compound	symmetry	system	theory	remark	result
Na5InO4	Pmmn	(010) surface, 11.4 Å film	r2SCAN+D4	-	γ_surf 0.85 J/m^2
Ta4Re2MoIr	Pmmm	-	TPSS	doubtful: it includes the strain energy of another functional's geometry	E_form -0.39 eV per atom